USb (001) [Fm$\bar{3}$m, cubic], 9.1 Å film by PBEsol+SOC → average DOS within approximately ±0.2 eV of the Fermi level 3.055 states/eV per atom, largest local spin magnetic moment μ$_{spin}$ 2.071 μB, largest magnitude of the atomic orbital moment μ$_L$ 3.199 μB
Mg$_5$TiIr$_6$, (001) film, about 13 Å thick ({110} on the underlying cubic axes), with In for the outermost Mg by SOGGA → average DOS within approximately ±0.2 eV of the Fermi level 0.524 states/eV per atom
Ir$_2$CoAl, (11-20) film, about 8 Å thick, with Ag for the outermost Al by LDA → average DOS within approximately ±0.2 eV of the Fermi level 1.165 states/eV per atom, DOS spin polarization near E$_F$ -20.36 %, largest local spin magnetic moment μ$_{spin}$ 1.397 μB
ScNiP (010) [Pnma, orthorhombic], 3.7 Å film by PBEsol → average DOS within approximately ±0.2 eV of the Fermi level 0.717 states/eV per atom
In$_2$AsSb (101) [P4/nmm, tetragonal], 8.5 Å film by r2SCAN → average DOS within approximately ±0.2 eV of the Fermi level 0.354 states/eV per atom
Pd3AsSe [C2/m], (001) surface, 19.2 Å film by PBEsol → average DOS within approximately ±0.2 eV of the Fermi level 0.654 states/eV per atom
AuAgBiSe$_3$ (010) [P2$_1$/m, monoclinic], 6.1 Å film by HSE06 → average DOS within approximately ±0.2 eV of the Fermi level 0.145 states/eV per atom
ScIrCoGa (110) [F$\bar{4}$3m, cubic], 8.6 Å film by LDA → average DOS within approximately ±0.2 eV of the Fermi level 0.723 states/eV per atom
RhCu (101) [I4$_1$/amd, tetragonal], 9.9 Å film by rVV10 → average DOS within approximately ±0.2 eV of the Fermi level 1.427 states/eV per atom
Sc$_2$Ni$_6$Si (0001) [P$\bar{3}$m1, trigonal], 15.9 Å film by HSE06 → average DOS within approximately ±0.2 eV of the Fermi level 0.253 states/eV per atom
DyTiGe, (001) film, about 8 Å thick, with Sc for the outermost Dy by LDA (VWN) → average DOS within approximately ±0.2 eV of the Fermi level 0.950 states/eV per atom, largest local spin magnetic moment μ$_{spin}$ 0.000 μB
WFe$_2$Al (110) [P4/mmm, tetragonal], 8.1 Å film by HSEsol → average DOS within approximately ±0.2 eV of the Fermi level 0.259 states/eV per atom
9R Li [R-3m], (0001) surface, 14.9 Å film by HSE06 → average DOS within approximately ±0.2 eV of the Fermi level 0.429 states/eV per atom
TiW$_2$NbO$_8$ (010) [Cmm2, orthorhombic], 3.4 Å film by LDA → average DOS within approximately ±0.2 eV of the Fermi level 0.624 states/eV per atom
RuRh$_3$ (111) [Pm$\bar{3}$m, cubic], 8.7 Å film by mBEEF (remark: doubtful) → average DOS within approximately ±0.2 eV of the Fermi level 1.310 states/eV per atom
MnCuGa (11$\bar{2}$0) [P$\bar{6}$m2, hexagonal], 8.1 Å film by AM05 → average DOS within approximately ±0.2 eV of the Fermi level 0.710 states/eV per atom, DOS spin polarization near E$_F$ -47.03 %, largest local spin magnetic moment μ$_{spin}$ 3.346 μB
Hf$_3$Mn$_2$Ag (110) [P4/mmm, tetragonal], 8.8 Å film by PBEsol → average DOS within approximately ±0.2 eV of the Fermi level 1.054 states/eV per atom, DOS spin polarization near E$_F$ -39.23 %, largest local spin magnetic moment μ$_{spin}$ 1.655 μB
YNbSi (100) [P4/nmm, tetragonal], 13.9 Å film by SCAN+rVV10 → average DOS within approximately ±0.2 eV of the Fermi level 0.956 states/eV per atom
Zr4CoGa [P4/mcc], (101) surface, 8.3 Å film by HSE06 → average DOS within approximately ±0.2 eV of the Fermi level 0.828 states/eV per atom
La2IrGe, (100) film, about 11 Å thick (on the ordered crystal's own axes), with Y for the outermost La by rVV10 → average DOS within approximately ±0.2 eV of the Fermi level 1.006 states/eV per atom
In$_5$P$_2$Sb$_3$, (010) film, about 9 Å thick (on the ordered crystal's own axes) by BEEF-vdW → average DOS within approximately ±0.2 eV of the Fermi level 0.594 states/eV per atom
MgZn$_6$Ga$_2$ (010) [Immm, orthorhombic], 14.9 Å film by r2SCAN+D3(BJ) → average DOS within approximately ±0.2 eV of the Fermi level 0.276 states/eV per atom
Cr2Mn [P-3m1], (11-20) surface, 9.8 Å film by HSE06 → average DOS within approximately ±0.2 eV of the Fermi level 0.778 states/eV per atom
Sc$_4$AgZn (110) [P4/mmm, tetragonal], 9.2 Å film by r2SCAN → average DOS within approximately ±0.2 eV of the Fermi level 1.219 states/eV per atom
V3Ir [Fm-3m], (110) surface, 10.5 Å film by r2SCAN → average DOS within approximately ±0.2 eV of the Fermi level 0.886 states/eV per atom
GePbC [P$\bar{3}$m1, trigonal] by r2SCAN → average DOS within approximately ±0.2 eV of the Fermi level 0.148 states/eV per atom
TaRh2Zn [I4/mmm], (100) surface, 10.2 Å film by HSE06 → average DOS within approximately ±0.2 eV of the Fermi level 0.521 states/eV per atom
Ti$_2$WSi$_2$, (101) film, about 11 Å thick (on the ordered crystal's own axes), with Hf for the outermost Ti by LDA → average DOS within approximately ±0.2 eV of the Fermi level 0.526 states/eV per atom
Fe$_8$Ga (110) [I4/mmm, tetragonal], 6.0 Å film by r2SCAN → average DOS within approximately ±0.2 eV of the Fermi level 0.773 states/eV per atom, DOS spin polarization near E$_F$ -60.53 %, largest local spin magnetic moment μ$_{spin}$ 3.002 μB
MgYSc$_4$ (110) [P4/mmm, tetragonal], 9.4 Å film by HSE06 → average DOS within approximately ±0.2 eV of the Fermi level 1.100 states/eV per atom
TiMo$_2$S$_6$ [Cm, monoclinic], sheet, 2 layers by rVV10 → average DOS within approximately ±0.2 eV of the Fermi level 0.366 states/eV per atom
BaAgCuSb$_2$, (100) film, about 7 Å thick (on the ordered crystal's own axes) by r2SCAN → average DOS within approximately ±0.2 eV of the Fermi level 0.381 states/eV per atom